DFT results

transition-state theory on r2SCAN+rVV10 (no better than guessing on published processes) predicts that the initial uptake of MoCl5 after the inhibitor 3-hexyne (100 Pa; a full layer wherever it stays) on clean Cu(111) vs. amorphous SiO₂ with 4.1 OH/nm² (10 Pa precursor partial pressure) (remark: this method missed its lab check on sticking probabilities; first steps on ideal surfaces, not a film's selectivity; one patch of a glass that a learned potential made; the limits are for a further step that takes 1 s or no time; the slab has a lower form; this approach missed its lab check on selectivity; uptake on Cu(111) is rough; uptake on SiO2 may be too low) has a lower bound on the orders of magnitude by which uptake is faster on Cu(111) than on SiO₂ at 400 °C of 0.1, a lower bound on the orders of magnitude by which uptake is faster on Cu(111) than on SiO₂ at 550 °C of -2.3, an upper limit of log10 of the uptake rate on Cu(111) over that on SiO₂ at 400 °C of 1.8 and an upper limit of log10 of the uptake rate on Cu(111) over that on SiO₂ at 550 °C of 2.2.
DFT (PBEsol) gives the Σ31 (7-32)[11-2] symmetric tilt grain boundary in CsCl-type IrAl (remark: not checked against measurements) a grain-boundary energy, γGB of 1.526 J/m².
PBEsol on rescaled r2SCAN geometries predicts that the substitutional-interstitial Ti-C pair (Ti on the Mo site) in molybdenum in Im3̄m (108-atom host supercell) (remark: not checked against measurements; the interaction reaches far, so further shells and periodic images may matter; only an order of magnitude, with no vibrational entropy) has a log₁₀ K_pair at 100 °C (dilute-limit equilibrium ratio of pair concentration to the product of isolated-solute concentrations, all per host atom) of 4.0 and a log₁₀ K_pair at 400 °C (dilute-limit equilibrium ratio of pair concentration to the product of isolated-solute concentrations, all per host atom) of 2.5.
scalar-relativistic LDA gives an isolated pair of neutral Ni atoms (lowest electronic state found, relative to the separate atoms) (remark: not checked against measurements) an interaction energy ΔE_int at 0.6 Å of 621.9 eV, an interaction energy ΔE_int at 0.7 Å of 351.8 eV, an interaction energy ΔE_int at 0.8 Å of 209.7 eV, an interaction energy ΔE_int at 0.9 Å of 123.9 eV, an interaction energy ΔE_int at 1 Å of 72.58 eV and an interaction energy ΔE_int at 1.1 Å of 41.47 eV.
hybrid DFT (HSE06) predicts that a pair made of fluorine substituting for oxygen and an interstitial nitrogen atom in monoclinic hafnium oxide in P2₁/c (most stable configuration of each charge state) (remark: the pair may not be bound; the supercell may bias an open shell's anisotropy; not checked against measurements) has a hydrostatic strain-induced shift in formation energy for charge state q = +3 at ΔV/V = -1.5%, with EF at the valence band maximum of 114 meV, a hydrostatic strain-induced shift in formation energy for charge state q = +3 at ΔV/V = +1.5%, with EF at the valence band maximum of -153 meV, a ΔE_form (-2% biaxial strain, (001) plane, q = +3, EF at VBM) of 56 meV, a ΔE_form (+2% biaxial strain, (001) plane, q = +3, EF at VBM) of -216 meV, a ΔEf (q = +3, EF = E_VBM) at -1% strain under uniaxial stress along [100] of -32 meV and a ΔEf (q = +3, EF = E_VBM) at +1% strain under uniaxial stress along [100] of 21 meV.
PBE0-D3(BJ)//ωB97X-D3(BJ) predicts that SiH₃⁻ formation from PH₂(SiH₃) by gas-phase DEA with loss of neutral PH₂ (remark: not checked against measurements) has a thermochemical threshold Eth(0 K) of 1.63 eV.
RPBE//rev-vdW-DF2 predicts that the reaction Ru(dmpd)2* → Ru(dmpd)* + dmpd* on Ru(0001) (dmpd: 2,4-dimethylpentadienyl) (remark: this method puts whole depositions too far uphill) has a reaction energy at infinite separation of the adsorbed species of -2.02 eV.
ωB97X-D3(BJ) predicts that the saddle point for the gas-phase MoO₂Br₂ + Al(C₂H₅)₃ → MoO₂(C₂H₅)Br + Al(C₂H₅)₂Br ligand-exchange reaction (on the S = 0 spin surface) has a modulus of the imaginary frequency ω‡ of 85 cm⁻¹, a length of the additional O-Al bond between the two reactants of 2.00 Å, a MBO of the extra O–Al bond between the two reactants of 0.35 and a Hirshfeld group charge Q of the atoms originating from the first reactant of 0.20 e.
r2SCAN+rVV10 gives Li adatom on free-standing monolayer 2H-WS₂ (remark: a shallow level, mostly set by the cell's size; depends on the cell's size; such values missed their lab check) a (0/1+) charge transition level above the VBM of 1.55 eV, a (0/1+) charge transition level below the CBM of 0.42 eV and a CTL (+1/0) w.r.t. vacuum of -4.40 eV.
DFT (r2SCAN) predicts that an O atom (bonded to 2 In and 1 Ga; 2.83 Å from the defect) (the lower in coupling of 2 such) at an O vacancy (charge 0; the missing O was bonded to 3 In and 1 Ga; nearest metals In at 1.7 Å, In at 2.0 Å, Ga at 2.2 Å, In at 2.7 Å and Ga at 3.3 Å) in amorphous In-Ga oxide (In:Ga = 2:1) (remark: such values missed their lab check; a learned potential made the glass; includes a lasting rearrangement of the glass) has a ¹⁷O QCC (C_Q) of 4.53 MHz and a ηQ of 0.67.
DFT (PBEsol) predicts that wurtzite AlN with Ga on 4.17% of the cation sites and Lu on 4.17% of the cation sites (stress-free, one quasi-random Al44Ga2Lu2N48 cell, single domain) (remark: not checked against measurements) has an elastic stiffness coefficient c11 (Voigt notation) of 357 GPa, an elastic stiffness coefficient c12 (Voigt notation) of 136 GPa, an elastic stiffness coefficient c13 (Voigt notation) of 111 GPa, an elastic stiffness coefficient c33 (Voigt notation) of 332 GPa and an elastic stiffness coefficient c44 (Voigt notation) of 105 GPa.
ωB97M-V/C-PCM//B3LYP-D4 predicts that the aqueous cleavage of the Sb-O bond of Sb(OH)2-OSb(OH)2 (a cluster model of the native oxide of a III-V compound of Sb) by water (extra explicit H2O: 3, medium: pure water, mechanism: associative) (remark: this method missed its lab check) has an overall free-energy barrier ΔG‡ (25 °C, largest climb from the reactants or any earlier minimum) of 73.0 kJ mol⁻¹ and a common logarithm of the transition-state theory (TST) rate per bond per second in pure water at 25 °C of 0.0.
optB88-vdW on rev-vdW-DF2 geometries predicts that an ordered monolayer of the phosphonic acid C11H25O3P (R-PO(OH)2 → RPO3H* + ½ H2, R = undecyl) on bare (100) surface of TiN (remark: not checked against measurements; a small difference, which magnifies errors) has a ΔE per added molecule (3.20 → 3.74 molecules/nm², ΔE < 0 favorable) of -4.9 eV and a ΔE per added molecule (3.74 → 4.48 molecules/nm², ΔE < 0 favorable) of -4.8 eV.
PBE0-D3(BJ)//ωB97X-D3(BJ) predicts that the vapor-phase conversion of BCl₃ and SiH₃N(CH₃)₂ into BCl₂N(CH₃)₂ and SiH₃Cl by exchange of ligands (remark: not checked against measurements) has a H(products) − H(reactants) at 298 K of -107.6 kJ mol⁻¹.
rev-vdW-DF2 gives the surface reaction MoO(NH)(OH)(ads) + H(ads) → MoO(NH)(ads) + H₂O(ads) on Mo/N-terminated β-Mo₂N(001) a dTS(Mo-O), breaking bond of 3.39 Å, an O-H separation at the saddle point for the nascent bond of 1.34 Å, a TS imaginary mode frequency with a frozen slab (absolute value) of 1290 cm⁻¹, a net Bader charge of the adsorbate at the transition state of -1.33 e and a zero-point energy correction to the forward activation energy of -0.06 eV.
DFT (r2SCAN) gives interstitial hydrogen (Hᵢ) diffusion in cubic zinc sulfide (path: the lowest for long-range travel, charge -1) (remark: not checked against measurements) a lowest principal component of the activation elastic dipole tensor, transition state minus the orientation average of the ground state (positive if the crystal expands) of -5.4 eV, a ΔP2 (ΔP1 ≤ ΔP2 ≤ ΔP3), principal values of the saddle-point elastic dipole minus the orientation-averaged ground-state dipole, positive = expansive of -3.6 eV and a largest principal value of the saddle-point elastic dipole tensor relative to the orientationally averaged ground-state dipole tensor (positive for lattice expansion) of 9.2 eV.
HSE06-D3(BJ)//r2SCAN+rVV10 with a ωB97M-V cluster correction predicts that the reaction Ge2H6(g) → GeH3* + GeH3* (dissociative adsorption; GeH3 goes to the Ga atom and GeH3 to the Si atom) at the two atoms of one dimer (bare Si and bare Ga) on otherwise H-covered Si(001)-2×1 (2.36 nm² cell) (remark: not checked against measurements) has a precursor-state adsorption energy before reaction (negative = bound) of -0.64 eV and a reaction energy with the separated reactants as the zero of energy, to the product of -1.10 eV.
r2SCAN with HSE06 band edges gives tantalum substituting for aluminum in corundum (alumina) a highest stable charge q of 2 e.
rev-vdW-DF2 predicts that the reaction SiH2I2* → SiHI2* + H* on Si-terminated CoSi2(111) precovered with 4.0 (Cp) per nm² (surface cell area 1.49 nm²) has a dTS(Si-H), breaking bond of 1.97 Å, a TS imaginary mode frequency with a frozen slab (absolute value) of 544 cm⁻¹, a net Bader charge of the adsorbate at the transition state of -0.39 e and a zero-point energy correction to the forward activation energy of -0.15 eV.
hybrid DFT (HSE06) predicts that a pair made of oxygen substituting for carbon and a silicon vacancy in 4H-silicon carbide in P6₃mc (4H polytype, charge 0, spin 1, on the hexagonal site of C and the quasi-cubic site of Si, about Cs symmetry, nucleus: C with 3 Si at 1.82 to 1.84 Å, with the most spin, mean of 2 alike) has a ¹³C hyperfine tensor eigenvalue with the smallest absolute value of 37.7 MHz, a ¹³C hyperfine tensor eigenvalue with the second-largest absolute value of 38.2 MHz, a largest-magnitude principal value of the ¹³C hyperfine tensor of 112 MHz and a core spin-polarisation contribution to the ¹³C Fermi contact term of -28.1 MHz.
B3LYP-D4/C-PCM predicts that NH₄⁺-assisted Si–O cleavage by aqueous HF₂⁻ in the Si(OH)₃-OSiH₃ model of SiO₂ (associative reaction path, 1 M etchant as a preformed complex, 3 added explicit waters) (remark: this method missed its lab check) has a free energy difference at 25 °C between the two points that fix the ωB97M-V barrier (upper minus lower) of 54.3 kJ mol⁻¹.
hybrid DFT (HSE06) gives a pair made of silicon substituting for gallium and antisite zinc on the gallium sublattice in IGZO in P2/m (Ga and Zn ordered in rows, charge +1, spin 1/2, about C1 symmetry, nucleus: O with 1 Zn at 1.97 Å and 3 In at 2.16 to 2.18 Å, 2.88 Å from the atom with the most spin) a ¹⁷O Fermi contact term of -4.24 MHz, a ¹⁷O anisotropic hfi parameter (A∥ − a)/2 of -6.85 MHz, a ¹⁷O quadrupole coupling constant of -0.44 MHz, a quadrupolar asymmetry parameter ηQ of 0.62, a net spin within the atom's Voronoi cell of 0.037 electrons and an integrated s spin density inside the atomic PAW sphere of 0.001 electrons.
rev-vdW-DF2 with HSE06 band edges gives interstitial Na in Dy2O3 in Ia-3 (with the pure elements as reservoirs) (remark: a lower state may be missing; the guest's 4f shell is frozen; not checked against measurements) an energy of defect formation with the Fermi level at the gap centre of 0.66 eV and an equilibrium charge state for a mid-gap Fermi level of 1 e.
r2SCAN + T-matrix and Boltzmann transport gives Si on Zn's site in wurtzite ZnO in P63mc (charge +2, no free-carrier scattering, 1e20 defects/cm³) (remark: this method missed its lab check on dopants that give free carriers) a mean phonon-defect scattering rate at 1.5 THz (mass perturbation only) of 0.27 ns⁻¹, a mean phonon-defect scattering rate at 2 THz (mass perturbation only) of 0.84 ns⁻¹, a mean phonon-defect scattering rate at 3 THz (mass perturbation only) of 8.0 ns⁻¹ and a mean phonon-defect scattering rate at 4 THz (mass perturbation only) of 21 ns⁻¹.
hybrid DFT (HSE06) predicts that a Si dangling bond back-bonded to three Si atoms near the interface of a Si(001)/SiO₂/ZrO₂ stack (0.6 Å into the silicon from its upper (001) interface with SiO₂ (interface 1)) (remark: one site in one model; this method failed its lab check) has an optical (vertical) transition level ε_opt(+1→0) above the valence band edge of Si of 0.33 eV, an E_rel (q: +1 → 0, after the vertical transition) of 0.33 eV and a mass-weighted distortion ΔQ (+1/0) of 3.2 amu^½ Å.
r2SCAN on HSE06 geometries gives a pair made of boron substituting for silicon and carbon substituting for oxygen in alpha-quartz silica (charge -1, spin 1, about C1 symmetry, nucleus: Si with 3 O at 1.63 to 1.64 Å and 1 C at 1.78 Å, 1.78 Å from the atom with the most spin) a net spin within the atom's Voronoi cell of 0.079 electrons.
HSE06 ΔSCF on r2SCAN+rVV10 geometries predicts that a C atom (in CHF2; bonded to H and 2 F, and to Si of the surface) of reacted CF2 (turned into CHF2 (with H from the slab, on Si)) on dimerized Si(100) (2×1) with a monolayer of H, one on each dimer atom (adsorption density 0.85 nm⁻²) (remark: not checked against measurements; other products may be lower) has a C 1s core-level shift with respect to C bound to 2 F atoms in gaseous CF₂ of -5.40 eV.
scalar-relativistic MP2 predicts that an isolated pair of neutral As and Pb atoms (lowest electronic state found, classical scattering by the repulsive part of the potential, by centre-of-mass energy) (remark: not checked against measurements; less sure, as one determinant describes the pair poorly) has a MTCS at 1000 eV of 1.88 Å².
DFT (PBEsol) gives polar orthorhombic (Pca21) HfO₂ with Ca on 9.38% of the cation sites and compensating vacancies on 4.69% of the O sites (stress-free, one Hf₂₉Ca₃O₆₁ SQS, monodomain, 1 = long axis, 3 = polarization direction with fluorite as the nonpolar reference) (remark: not checked against measurements; the polar phase is strongly distorted; a more distorted form of the stress-free polar phase is lower) an elastic stiffness coefficient c44 (Voigt notation) of 62 GPa, an elastic stiffness coefficient c55 (Voigt notation) of 57 GPa and an elastic stiffness coefficient c66 (Voigt notation) of 79 GPa.
DFT (r2SCAN) predicts that an O atom (bonded to 3 In and 1 Ga; 2.45 Å from the defect) at an O vacancy holding one H (charge +1; as H on metal; the missing O was bonded to 2 In and 2 Ga; nearest metals Ga at 1.8 Å, Ga at 2.0 Å, In at 2.3 Å, In at 2.4 Å and Ga at 3.4 Å) in amorphous InGaZnO_x (In/Ga/Zn molar ratio 4/1/1) (remark: not checked against measurements; a learned potential made the glass; without the cell's charged background, about 0.2 eV higher per unit of positive charge; with the core hole its sign may differ) has an initial-state O 1s core-level shift (CLS) from the mean O binding energy in the defect-free film of 0.35 eV and an O 1s binding energy shift in the initial-state approximation, relative to the same atom without the defect of 0.48 eV.
ωB97X-D3(BJ) predicts that gaseous AlCl3(thf)⁻ (doublet, in loosely held pieces, anion of: trichloro(tetrahydrofuran)aluminium) (remark: the ion is at best metastable) has a vibrational zero-point energy of 3.347 eV.
ωB97M-V//ωB97X-D3(BJ) gives gaseous CH2C≡CH (name: propargyl radical) a ΔE_relax (cation, neutral geometry → cation geometry) of -0.03 eV and an anion relaxation energy (E_relaxed − E_neutral geometry) of -0.24 eV.